| Crystal | Symmetry | Case | Functional | Result |
|---|---|---|---|---|
| orthorhombic Mg₃CdS₄ | #31 | temperature: 300 | HSE | phonon thermal conductivity in the direction of highest conductivity at room temperature from HSE06 Boltzmann transport calculations 9.67 W m-1 K-1; direction-averaged LTC in the isotopically pure limit at room temperature (phonon BTE at the HSE06 level) 9.49 W m-1 K-1; 4-phonon scattering normalised by total scattering for heat-transporting modes at room temperature (phonon Boltzmann equation, HSE06 hybrid DFT) 9.4 %; Λ50 at room temperature (phonon BTE, HSE06) 139.5 nm; lattice thermal conductivity κa at room temperature (Boltzmann transport, HSE06 hybrid functional) 9.61 W m-1 K-1; κL along b at room temperature (BTE, HSE06) 8.32 W m-1 K-1 |
| Mg2Cd3TeS4 | I-4m2 | - | AMSET (on r2SCAN's bands) | electron mobility (μe) in the PD 189.7 cm² V⁻¹ s⁻¹; μh (photodiode) 23.4 cm² V⁻¹ s⁻¹ |
| Fe2Pt | I4/mmm | - | r²SCAN | atomic volume 13.2 Å^3/atom |
| monoclinic Sr₂GeS₄ | #4 | - | r²SCAN | atomic volume 25.6 Å^3/atom |
| trigonal CaGaGeH | #156 | - | HSE | minimum vertical separation between the two lowest conduction bands near the CBM (HSE06, up to 5 eV) 0.85 eV |
| Zr(SeO4)2 | Pnma | - | r²SCAN | net magnetization 0.00 μB per atom |
| Zr2GeAsTe2 | P-4m2 | - | r2SCAN+rVV10 | ρ_calc 6.81 g/cm³; energy above the convex hull of competing phases 15 meV per atom; cohesive energy Ec 4.98 eV atom⁻¹; DOS at the Fermi level 0.25 per eV per atom |
| orthorhombic Sr₁₀Fe₁₀O₂₉ | #47 | - | r2SCAN+U | degree of cancellation of the positive thermal expansivity contribution by negative-γ phonon modes at room temperature (Hubbard-corrected r2SCAN) 0.00 %; average linear thermal expansivity at room temperature from a full QHA calculation with r2SCAN+U 14.8 ppm/K; maximum directional thermal expansion coefficient at room temperature (r2SCAN+U) 14.7 ppm/K; lowest eigenvalue α_min of the thermal expansion tensor (r2SCAN+U, T = 300 K) 12.5 ppm/K; lowest axial thermal expansion coefficient α_min at room temperature calculated with r²SCAN+U 12.5 ppm/K |